Formula & Space group & Functional & 589 nm reflectivity [%] & Refractive index at 589 nm & 589 nm extinction coefficient & Refractive index at 193 nm & 193 nm extinction coefficient \\
\hline
AuZn5 & P4/mmm & r2SCAN meta-GGA & 86.47 & 1.253 & 5.654 & 0.480 & 1.826 \\